Computed values

Formula; Space group; Theory; Formation energy [eV/atom]
NdMo6Se8; R-3; r2SCAN; -0.86
InSnAsSe; P3m1; r²SCAN+rVV10; -0.35
MgAg₈Ga₆; R3̄; r2SCAN; 0.05
Ti₂PtGa₂; P4/mbm; r2SCAN; -0.71
RhCu2; P-3m1; r2SCAN; 0.03
K2UO3S; Immm; r2SCAN; -2.50
ScMnGe; P4/nmm; r2SCAN; -0.66
La₄SnPTe₂; P2/m; r²SCAN+rVV10; -1.65